Simulation summary

We ran rev-vdW-DF2 on CHCHCHCC_ads on ruthenium (10-11) and found that its shortest interfacial C–Ru bond, adsorbate C to surface Ru is 2.03 angstrom, its longest C-C bond length in the adsorbate is 1.46 angstrom and its C-H bond length of the adsorbed species is 1.10 angstrom.